With DFT (LDA), we obtain for elemental phosphorus (No. 166) (at 4 GPa) a calculated band gap of 0.9 eV. When P (black phosphorus, Cmce) at ambient pressure is measured, the band gap is 0.3 eV (direct).
With EV93, we obtain for RbAcSe2 (P63/mmc) a calculated band gap of 2.9 eV.